Calculated properties

Crystal, Space group, System, Method, Calculated E_gap [eV]
Rb3Br2Cl, Cmcm, in the Cs3Br2Cl lattice, DD-r²SCANH, 7.5
SrO4Br2, Ccce, -, N12-SX, 3.6